{"compound": "dicobalt silicide (Co2Si)", "space_group": "Fm-3m", "system": "-2% biaxial strain in the (001) plane", "method": "r2SCAN", "DOS near E_F (about ±0.2 eV) [states/eV per atom]": 1.180, "average Fermi velocity [10⁵ m/s]": 3.255, "near-E_F spin polarization [%]": -57.20, "maximum spin magnetic moment on a single atom [Bohr magnetons]": 0.493, "energy relative to the unstrained structure [meV per atom]": 8.015, "average in-plane stress (tensile positive) [GPa]": -5.663}